| Formula | Case | Functional | Remark | Result |
|---|---|---|---|---|
| step Si₃H₈* + I* → SiH₃SiH₂SiH₂* + HI* on NbSi₂(101̄2) with Si termination | - | rev-vdW-DF2 | not checked against measurements | reaction energy for separately adsorbed reactants and products 0.98 eV |
| gaseous CoCl2(py) | name: dichloro(pyridine)cobalt | ωB97M-V//ωB97X-D3(BJ) | an electronic state is unsure | change in cation energy upon geometry optimization from the neutral structure -0.41 eV |
| reaction TaNBr* + H* → TaN* + HBr* on N-terminated ε-TaN(10-11) | - | harmonic transition-state theory on rev-vdW-DF2 | this method missed its lab check on barriers; probably too high; only an estimate, as no saddle converged | log10 of the forward rate coefficient in s⁻¹ per surface site at 200 °C, for unit coverages of the reactants -21.3; log10 of the forward rate coefficient in s⁻¹ per surface site at 300 °C, for unit coverages of the reactants -15.1; log10 of the forward rate coefficient in s⁻¹ per surface site at 400 °C, for unit coverages of the reactants -10.8; log10 of the reverse rate constant in s⁻¹ at 300 °C, per site at unit coverages 8.5 |
| Te-site Ni in free-standing 2H-MoTe₂ single layer | - | r2SCAN+rVV10 | such values missed their lab check | charge-state transition level (+/0) referenced to the VBM -0.14 eV; charge-state transition level (+/0) under the CBM 1.31 eV; ε(+1/0) − E_vac -5.21 eV; charge-state transition level (0/−) referenced to the VBM 0.97 eV; charge-state transition level (0/−) under the CBM 0.20 eV; ε(0/-1) − E_vac -4.10 eV |
| amorphous SiO2 with 4.1 OH per nm² | RuO4 adsorbed on a full inhibitor layer of octylphosphonic acid (bound by OctPO3H2 + OH* → PC8H18O3* + H2O; 4.1 per nm²), 1.45 nm² cell | transition-state theory on optB88-vdW//r2SCAN+rVV10 | not checked against measurements; one patch of a glass that a learned potential made; the slab has a lower form; with estimated vibrations | Arrhenius activation energy E_a,des for desorption of the intact molecule, T = 250 °C 0.55 eV; log10 of the molecular desorption rate constant in s⁻¹ at 150 °C 8.8; log10 of the molecular desorption rate constant in s⁻¹ at 250 °C 10.1; log10 of the molecular desorption rate constant in s⁻¹ at 350 °C 10.9 |
| the gas-phase reaction cyclo[C(CH2CH3)CH2CH2CH2CH] → cyclo[C(CH2CH3)CH2CH2CHCH] + H | - | a collision-limit estimate on PBE0-D3(BJ) with Lindemann falloff | not checked against measurements | log10 of the upper limit to the rate constant in s⁻¹ at 300 °C in 100 Pa of N₂ -13.5 |
| one In atom on free-standing monolayer 1H-MoSe2 with O in place of one Se of the upper face | where it lands from above | r2SCAN+rVV10 | the spin state depends on the k-mesh | μ_In (Hirshfeld) 0.00 Bohr magnetons; net spin magnetization 1 Bohr magnetons |
| orthorhombic-phase (100) Hf₀.₅Zr₀.₅O₂ on top of a-SiO₂ | Zr atom (bonded to 7 O at 2.00 to 2.33 Å; 3.0 Å from the defect's centre; 1.1 Å into the orthorhombic Hf0.5Zr0.5O2 from the interface) at interstitial H (charge +1; 1.4 Å into the amorphous SiO2 from the interface) in a stack | DFT-HSE06 | one small model of the interface; the alloy is an ordered stand-in | IAO partial charge on Zr in the ground state 1.67 e |
| Mo(CH3C(O)CHC(CH2)O)(acac) adsorbed on Mo(321) | acac: acetylacetonate | rev-vdW-DF2 | this method missed its lab check | formation energy referenced to solid Mo and gas-phase CH₄, H₂O and H₂ 5.06 eV |
| Ge in place of one Si atom in the top plane of the Ni/Si-terminated NiSi(010) surface | axes b < a < c | rev-vdW-DF2 | this method missed its lab check on pure metals | formation energy of substitutional Ge on the Si site (referenced to the elemental solids) -0.14 eV; energy of the impurity at this site relative to the same kind of site 5.0 Å deep (negative means more stable here) -0.62 eV |
| bare Ru(0001) | reaction [C3H8N]* + HfCp(NMe2)3 → NMe2* + [C3H8N]Hf(C5H5)(NMe2)2* (HfCp(NMe2)3 = (cyclopentadienyl)tris(dimethylamido)hafnium) at a full inhibitor layer of trimethylamine (bound by NMe3 → C3H8N* + ½ H2; 3.2 per nm²), less one molecule per cell,, 1.57 nm² cell | r2SCAN+rVV10 | an unconfirmed saddle | Bader charge on the reacting Ru atom in the transition state 0.04 e; Bader charge on the reacting Hf atom in the transition state 2.38 e |
| H-covered Si(001)-2×1 | reaction BCl3(g) + H* → BCl2* + HCl(g) (exchange with a surface group; the two bonds swap partners) at a surface Si atom, 2.36 nm² cell | ωB97M-V//r2SCAN+rVV10 with a CCSD(T) cluster correction | not checked against measurements | energy barrier measured from the adsorbed state 1.72 eV; relative energy of the transition state (zero = separated reactants) 1.40 eV; energy barrier of the reverse surface reaction, from adsorbed products 1.09 eV; max(E_j − E_i) over all states i and later states j of the reaction path, including the desorbed state 1.72 eV |